Calculated properties

monoclinic AuInSn (No. 12); LDA; density of states N(E) averaged over approximately E_F ± 0.2 eV: 0.439 states/eV per atom
hexagonal Ta₂Ir₃Co₃ (No. 187); PBEsol; density of states N(E) averaged over approximately E_F ± 0.2 eV: 0.741 states/eV per atom
orthorhombic Hf₂Co₃NiSi₄ (No. 21); MS1; density of states N(E) averaged over approximately E_F ± 0.2 eV: 0.564 states/eV per atom
cubic Mn₂IrIn (No. 216); LDA (VWN); density of states N(E) averaged over approximately E_F ± 0.2 eV: 0.729 states/eV per atom; average electron speed at the Fermi level: 3.038 10⁵ m/s; spin polarisation of the electronic states near the Fermi level: -15.79 %; highest spin magnetic moment among all atomic sites: 3.360 μB